Computed values

DFT (r2SCAN) run on PbCl2-type cadmium(II) fluoride, with the lattice vectors of CaF2 (remark: doubtful) finished: hole conductivity effective mass (directional harmonic mean) = 5.272 m0
vdW-DF3-opt2 run on Ge1 Li1 N1 O1 (R-3, rhombohedral) finished: hole conductivity effective mass (directional harmonic mean) = 1.466 m0